DFT results

gaseous IrF3, name: iridium trifluoride; ωB97M-V//ωB97X-D3(BJ) (remark: the singlet is spin-contaminated, so the true gap is probably about twice this); electronic energy of the singlet relative to the triplet 0.36 eV
gaseous NiI⁺, triplet, cation of: nickel monoiodide; B2GP-PLYP-D3(BJ)//ωB97X-D3(BJ) (remark: the singlet is spin-contaminated, so the true gap is probably about twice this; a ground state's spin is unsure; an electronic state is unsure); electronic energy of the singlet relative to the triplet -0.43 eV
gaseous HfH⁻, triplet, anion of: hafnium monohydride; ωB97M-V//ωB97X-D3(BJ) (remark: the singlet is spin-contaminated, so the true gap is probably about twice this); electronic energy of the singlet relative to the triplet 0.21 eV
gaseous RhCl2⁻, triplet, anion of: rhodium dichloride; B2GP-PLYP-D3(BJ)//ωB97X-D3(BJ) (remark: the singlet is spin-contaminated, so the true gap is probably about twice this); electronic energy of the singlet relative to the triplet 0.48 eV
gaseous In(NMe3)⁻, triplet, anion of: (trimethylamine)indium; r²SCAN-D4//ωB97X-D3(BJ) (remark: the singlet is spin-contaminated, so the true gap is probably about twice this; more diffuse functions might bind the anion more; the ion is at best metastable); electronic energy of the singlet relative to the triplet 0.10 eV
gaseous MoCpBr2⁺, triplet, cation of: dibromo(cyclopentadienyl)molybdenum; PBE0-D3(BJ)//ωB97X-D3(BJ) (remark: the singlet is spin-contaminated, so the true gap is probably about twice this); electronic energy of the singlet relative to the triplet 0.29 eV
gaseous IrCl(PF3), name: chloro(trifluorophosphine)iridium; PBE0-D3(BJ)//ωB97X-D3(BJ) (remark: the singlet is spin-contaminated, so the true gap may differ much); electronic energy of the singlet relative to the triplet 0.21 eV
gaseous OsH⁻, triplet, anion of: osmium monohydride; r²SCAN-D4//ωB97X-D3(BJ) (remark: the singlet is spin-contaminated, so the true gap is probably about twice this; a ground state's spin is unsure); electronic energy of the singlet relative to the triplet 0.27 eV
gaseous Ge(NMe2)⁻, triplet, anion of: (dimethylamido)germanium; ωB97M-V//ωB97X-D3(BJ) (remark: the singlet is spin-contaminated, so the true gap may differ much; a ground state's spin is unsure); electronic energy of the singlet relative to the triplet 0.12 eV
gaseous MoMeCl4⁻, triplet, anion of: tetrachloro(methyl)molybdenum; PBE0-D3(BJ)//ωB97X-D3(BJ) (remark: the singlet is spin-contaminated, so the true gap is probably about twice this); electronic energy of the singlet relative to the triplet 0.37 eV
gaseous WCpH2⁺, triplet, cation of: (cyclopentadienyl)dihydridotungsten; r²SCAN-D4//ωB97X-D3(BJ) (remark: the singlet is spin-contaminated, so the true gap is probably about twice this); electronic energy of the singlet relative to the triplet 0.24 eV
gaseous IrF6⁺, triplet, cation of: iridium hexafluoride; r²SCAN-D4//ωB97X-D3(BJ) (remark: the singlet is spin-contaminated, so the true gap is probably about twice this); electronic energy of the singlet relative to the triplet 0.20 eV
gaseous IrI, name: iridium monoiodide; ωB97M-V//ωB97X-D3(BJ) (remark: the singlet is spin-contaminated, so the true gap is probably about twice this); electronic energy of the singlet relative to the triplet 0.36 eV
gaseous Mn(CO)3⁻, triplet, anion of: tricarbonylmanganese; r²SCAN-D4//ωB97X-D3(BJ) (remark: the singlet is spin-contaminated, so the true gap may differ much; a ground state's spin is unsure); electronic energy of the singlet relative to the triplet 0.25 eV
gaseous MoI5⁻, triplet, anion of: molybdenum pentaiodide; ωB97M-V//ωB97X-D3(BJ) (remark: the singlet is spin-contaminated, so the true gap is probably about twice this); electronic energy of the singlet relative to the triplet 0.37 eV
gaseous TiF2Cl⁻, triplet, anion of: chlorodifluorotitanium; r²SCAN-D4//ωB97X-D3(BJ) (remark: the singlet is spin-contaminated, so the true gap may differ much; a ground state's spin is unsure); electronic energy of the singlet relative to the triplet 0.09 eV
gaseous ZrCpBr2⁻, triplet, anion of: dibromo(cyclopentadienyl)zirconium; ωB97M-V//ωB97X-D3(BJ) (remark: the singlet is spin-contaminated, so the true gap may differ much; a ground state's spin is unsure); electronic energy of the singlet relative to the triplet 0.13 eV
gaseous Te(NH2)⁺, triplet, cation of: amidotellurium; r²SCAN-D4//ωB97X-D3(BJ) (remark: the singlet is spin-contaminated, so the true gap may differ much; a ground state's spin is unsure); electronic energy of the singlet relative to the triplet 0.06 eV
gaseous TiMe⁻, triplet, anion of: methyltitanium; ωB97M-V//ωB97X-D3(BJ) (remark: the singlet is spin-contaminated, so the true gap is probably about twice this); electronic energy of the singlet relative to the triplet 0.42 eV
gaseous Ru(PhEt), name: (ethylbenzene)ruthenium; r²SCAN-D4//ωB97X-D3(BJ) (remark: the singlet is spin-contaminated, so the true gap is probably about twice this); electronic energy of the singlet relative to the triplet 0.34 eV
gaseous TiCp⁻, triplet, anion of: (cyclopentadienyl)titanium; ωB97M-V//ωB97X-D3(BJ) (remark: the singlet is spin-contaminated, so the true gap is probably about twice this; a ground state's spin is unsure); electronic energy of the singlet relative to the triplet 0.38 eV
gaseous IrF4⁻, triplet, anion of: iridium tetrafluoride; r²SCAN-D4//ωB97X-D3(BJ) (remark: the singlet is spin-contaminated, so the true gap is probably about twice this); electronic energy of the singlet relative to the triplet 0.36 eV
gaseous MoO(NMe2)⁺, triplet, cation of: (dimethylamido)oxomolybdenum; r²SCAN-D4//ωB97X-D3(BJ) (remark: the singlet is spin-contaminated, so the true gap may differ much); electronic energy of the singlet relative to the triplet 0.11 eV
gaseous MoCp(NH2)2⁻, triplet, anion of: diamido(cyclopentadienyl)molybdenum; PBE0-D3(BJ)//ωB97X-D3(BJ) (remark: the singlet is spin-contaminated, so the true gap may differ much; a ground state's spin is unsure); electronic energy of the singlet relative to the triplet 0.04 eV
gaseous MoCl4(OH)⁻, triplet, anion of: tetrachloro(hydroxo)molybdenum; B2GP-PLYP-D3(BJ)//ωB97X-D3(BJ) (remark: the singlet is spin-contaminated, so the true gap is probably about twice this); electronic energy of the singlet relative to the triplet 0.38 eV
gaseous RuClBr2⁺, triplet, cation of: dibromochlororuthenium; PBE0-D3(BJ)//ωB97X-D3(BJ) (remark: the singlet is spin-contaminated, so the true gap is probably about twice this; a ground state's spin is unsure); electronic energy of the singlet relative to the triplet 0.36 eV
gaseous Mo(CO)(PMe3), name: carbonyl(trimethylphosphine)molybdenum; ωB97M-V//ωB97X-D3(BJ) (remark: the singlet is spin-contaminated, so the true gap is probably about twice this); electronic energy of the singlet relative to the triplet 0.27 eV
gaseous Ru(dmae)⁺, triplet, cation of: (2-dimethylaminoethoxo)ruthenium; ωB97M-V//ωB97X-D3(BJ) (remark: the singlet is spin-contaminated, so the true gap is probably about twice this); electronic energy of the singlet relative to the triplet 0.31 eV
gaseous TiO(OH)⁻, triplet, anion of: hydroxooxotitanium; B2GP-PLYP-D3(BJ)//ωB97X-D3(BJ) (remark: the singlet is spin-contaminated, so the true gap may differ much; a ground state's spin is unsure); electronic energy of the singlet relative to the triplet 0.05 eV
gaseous ZrCpF, name: (cyclopentadienyl)fluorozirconium; r²SCAN-D4//ωB97X-D3(BJ) (remark: the singlet is spin-contaminated, so the true gap is probably about twice this); electronic energy of the singlet relative to the triplet 0.14 eV
gaseous WBr5⁻, triplet, anion of: tungsten pentabromide; ωB97M-V//ωB97X-D3(BJ) (remark: the singlet is spin-contaminated, so the true gap is probably about twice this); electronic energy of the singlet relative to the triplet 0.34 eV
gaseous SiCl(NH3)⁻, triplet, in loosely held pieces, anion of: amminechlorosilicon; r²SCAN-D4//ωB97X-D3(BJ) (remark: the singlet is spin-contaminated, so the true gap is probably about twice this); electronic energy of the singlet relative to the triplet 0.18 eV